Calculated properties

When CeMnAsO (space group P4/nmm) is calculated with r²SCAN, the conduction-band density-of-states effective mass is 6.9 m_e, the conduction-band effective DOS at 300 K is 4.6e+20 cm^-3, the ΔE to next CB (same spin) is 0.00 eV, the effective mass (holes) is 9.9 m_e, the m*<sub>DOS</sub>,h is 9.0 m_e and the 300 K effective density of valence-band states N<sub>V</sub> is 6.7e+20 cm^-3.